DFT results

Within r²SCAN, orthorhombic CsClO4 is found to have a total magnetic moment per atom of 0.0 Bohr magnetons per atom. Within r2SCAN+rVV10, rubidium sodium tin oxide (RbNaSnO3) [C2/c, No. 15] is found to have a total magnetic moment per atom of 0.0 Bohr magnetons per atom. Within r2SCAN+rVV10, scandium iridium boride (ScIr3B4) [P63/m, No. 176] is found to have a total magnetic moment per atom of 0.0 Bohr magnetons per atom. bismuth fluoride (BiF3) [P63/mmc, No. 194] was studied in PBEsol, where its total magnetic moment per atom equals 0.0 Bohr magnetons per atom. Within r²SCAN, ZrGeSb [P4/nmm, No. 129] is found to have a total magnetic moment per atom of 0.0 Bohr magnetons per atom. sodium barium copper oxide (NaBaCuO3) [P2/m, No. 10] was studied in r2SCAN+rVV10, where its total magnetic moment per atom equals 0.0 Bohr magnetons per atom. Within r2SCAN+rVV10, Zn5O4Cl2 [P-4m2, No. 115] is found to have a total magnetic moment per atom of 0.0 Bohr magnetons per atom. TiOCl2 [Immm, No. 71] was studied in r2SCAN+D4, where its total magnetic moment per atom equals 0.0 Bohr magnetons per atom. Within r2SCAN+rVV10, RbRh2Sb2 [I4/mmm] is found to have a total magnetic moment per atom of 0.0 Bohr magnetons per atom. WOBr3 [C2/m] was studied in r²SCAN, where its total magnetic moment per atom equals 0.0 Bohr magnetons per atom. ThTiO4 [P21/c] was studied in r²SCAN, where its total magnetic moment per atom equals 0.0 Bohr magnetons per atom. Within r²SCAN, Al3In3Si5O16 [P21, No. 4] is found to have a total magnetic moment per atom of 0.0 Bohr magnetons per atom.